PbSiF6 (space group R-3m) was studied in GGA-PBE, where its density equals 5.67 g/cm³, its energy above competing phases equals -13 meV/atom and its cohesive energy equals 4.68 eV/atom.
monoclinic HgAu2Se2 (space group C2/m, No. 12) was studied in r2SCAN+rVV10, where its density equals 9.66 g/cm³ and its cohesive energy equals 2.85 eV/atom.
Within GGA-PBE, tetragonal Cr2SiO6 (space group P42/mnm, No. 136) is found to have a volume of 9.0 Å³ per atom.
cubic Cs2CuScCl6 (space group Fm-3m, No. 225) was studied in r2SCAN+rVV10, where its density equals 3.80 g/cm³, its energy above competing phases equals 24 meV/atom and its cohesive energy equals 3.91 eV/atom.
tetragonal CaMnCuGe2 (space group I-4m2, No. 119) was studied in GGA-PBE, where its energy of formation equals -0.33 eV per atom.
orthorhombic CsCrOF2 (space group Cmcm, No. 63) was studied in r2SCAN+rVV10, where its volume equals 17.2 Å³ per atom.
Within r²SCAN, trigonal Ti3Pt3Ge2Si (space group P3m1, No. 156) is found to have a volume of 17.3 Å³ per atom.
cubic zirconium monoarsenide (space group Fm-3m, No. 225) was studied in r²SCAN, where its energy of formation equals -1.27 eV per atom.
Within r2SCAN+U, rhombohedral Mn3O4(OH)4 (space group R3m, No. 160) is found to have a density of 3.71 g/cm³ and an energy above competing phases of 112 meV/atom.
tetragonal FeRhIr (space group I4mm, No. 107) was studied in r²SCAN, where its volume equals 13.4 Å³ per atom.
Within r²SCAN, hexagonal TiNi3Rh3B3 (space group P63mc, No. 186) is found to have a net moment of 0.00 μB per atom.
Within r2SCAN+U, monoclinic Cs2V5O13 (space group C2, No. 5) (remark: the magnetic order is undecided) is found to have a net moment of 0.05 μB per atom.
orthorhombic EuAsO2I (space group Cmcm, No. 63) was studied in r²SCAN, where its net moment equals 1.40 μB per atom.
Co2SiO4 (space group Fd-3m) was studied in r²SCAN, where its mass that the first step gives off as O2 equals 15.2 %.
Within DD-r2SCANH with spin-orbit coupling, tetragonal Ba2SiP4 (space group I-42d, No. 122) is found to have an excess of the least direct gap over the band gap by DD-r2SCANH of 0.38 eV.
Within GLLB-SC, hexagonal RhSeCl (space group P63mc, No. 186) is found to have a calculated excess of the least direct gap over the band gap in GLLB-SC of 0.15 eV.
orthorhombic Zr3S4 (space group Cmmm, No. 65) was studied in r²SCAN, where its net moment equals 0.00 μB per atom.
cubic ErRhTe (space group F-43m, No. 216) was studied in GGA-PBE, where its volume equals 22.8 Å³ per atom.
hexagonal AuAlS2 (space group P63/mmc, No. 194) was studied in r²SCAN, where its density equals 6.17 g/cm³, its energy above competing phases equals -38 meV/atom and its cohesive energy equals 4.09 eV/atom.
Within r²SCAN, orthorhombic KBiTi2O6 (space group Pmma, No. 51) is found to have a volume of 13.0 Å³ per atom.
hexagonal La2PI (space group P63/mmc, No. 194) was studied in r2SCAN+rVV10, where its energy of formation equals -1.70 eV per atom.
rhombohedral PdRhF6 (space group R-3, No. 148) was studied in r²SCAN, where its energy of formation equals -1.63 eV per atom.
Within r²SCAN, orthorhombic Gd3OsC4 (space group Immm, No. 71) is found to have an energy of formation of -0.27 eV per atom.
Within r2SCAN+U, orthorhombic ZnFe5O8 (space group P2221, No. 17) is found to have a net moment of 0.29 μB per atom. Experiment gives Zn0.5Fe2.5O4 (alloy, spinel, Fd-3m) a saturation moment per atom of 0.829 μB.